Calculated properties

Te (space group No. 148) by r2SCAN+rVV10 -> Te 5s orbital occupancy per atom 1.9, Te 5s-band center vs. VBM (occupied states) -11.23 eV, Te 5p orbital occupancy per atom 4.0, Te 5p-band center vs. VBM (occupied states) -2.90 eV
Ba<sub>5</sub>Ga<sub>2</sub>Sn<sub>5</sub> (space group No. 12) by r2SCAN meta-GGA -> Ba 5p orbital occupancy per atom 6.0, occupied Ba 5p band center relative to the Fermi level -13.95 eV, Ga 4s orbital occupancy per atom 1.2, occupied Ga 4s band center relative to the Fermi level -6.52 eV, Ga 4p orbital occupancy per atom 2.5, occupied Ga 4p band center relative to the Fermi level -2.72 eV
CaB<sub>4</sub>O<sub>6</sub>F<sub>2</sub> (space group No. 2) by r2SCAN meta-GGA -> B 2p orbital occupancy per atom 1.0, B 2p-band center vs. VBM (occupied states) -5.05 eV, O 2p orbital occupancy per atom 4.9, O 2p-band center vs. VBM (occupied states) -2.94 eV, F 2p orbital occupancy per atom 5.6, F 2p-band center vs. VBM (occupied states) -3.53 eV
Ti<sub>2</sub>NbRu (space group No. 123) by r2SCAN meta-GGA -> Ti 3d orbital occupancy per atom 2.8, occupied Ti 3d band center relative to the Fermi level -1.93 eV, Nb 4d orbital occupancy per atom 4.5, occupied Nb 4d band center relative to the Fermi level -1.73 eV, Ru 4d orbital occupancy per atom 7.4, occupied Ru 4d band center relative to the Fermi level -2.85 eV
KAuBrCl2 (space group C2/m) by r2SCAN+rVV10 -> Cl 3p orbital occupancy per atom 5.5, Cl 3p-band center vs. VBM (occupied states) -2.58 eV
YRuIn<sub>3</sub> (space group No. 221) by r2SCAN meta-GGA -> Y 4d orbital occupancy per atom 2.3, occupied Y 4d band center relative to the Fermi level -2.36 eV, Ru 4d orbital occupancy per atom 7.5, occupied Ru 4d band center relative to the Fermi level -1.69 eV, In 5s orbital occupancy per atom 1.0, occupied In 5s band center relative to the Fermi level -5.98 eV
Ba<sub>3</sub>AlSn<sub>3</sub> (space group No. 12) by r2SCAN meta-GGA -> Sn 5p orbital occupancy per atom 3.5, occupied Sn 5p band center relative to the Fermi level -1.90 eV
AgPdAuO4 (space group Imma) by r2SCAN meta-GGA -> Ag 4d orbital occupancy per atom 9.7, Ag 4d-band center vs. VBM (occupied states) -2.50 eV, Pd 4d orbital occupancy per atom 7.9, Pd 4d-band center vs. VBM (occupied states) -4.16 eV, Au 5d orbital occupancy per atom 8.9, Au 5d-band center vs. VBM (occupied states) -4.85 eV
Ba<sub>2</sub>Rh<sub>4</sub>Si<sub>5</sub> (space group No. 63) by r2SCAN meta-GGA -> Ba 5p orbital occupancy per atom 5.9, occupied Ba 5p band center relative to the Fermi level -13.34 eV, Rh 4d orbital occupancy per atom 8.4, occupied Rh 4d band center relative to the Fermi level -3.29 eV, Si 3p orbital occupancy per atom 2.9, occupied Si 3p band center relative to the Fermi level -3.35 eV
EuH2SiO4 (space group I-42d) by r2SCAN meta-GGA -> Eu 5d orbital occupancy per atom 0.7, Eu 5d-band center vs. VBM (occupied states) -7.14 eV, Eu 4f orbital occupancy per atom 7.0, Eu 4f-band center vs. VBM (occupied states) -0.09 eV, H 1s orbital occupancy per atom 0.4, H 1s-band center vs. VBM (occupied states) -11.03 eV
TiCoZnAl (space group No. 216) by r2SCAN meta-GGA -> Ti 3d orbital occupancy per atom 3.2, occupied Ti 3d band center relative to the Fermi level -2.06 eV, Co 3d orbital occupancy per atom 8.0, occupied Co 3d band center relative to the Fermi level -2.10 eV, Zn 3d orbital occupancy per atom 9.9, occupied Zn 3d band center relative to the Fermi level -8.04 eV
Ni<sub>5</sub>Ge<sub>3</sub> (space group No. 15) by r2SCAN meta-GGA -> Ni 3d orbital occupancy per atom 8.9, occupied Ni 3d band center relative to the Fermi level -2.25 eV, Ge 4s orbital occupancy per atom 1.5, occupied Ge 4s band center relative to the Fermi level -9.71 eV, Ge 4p orbital occupancy per atom 3.0, occupied Ge 4p band center relative to the Fermi level -4.51 eV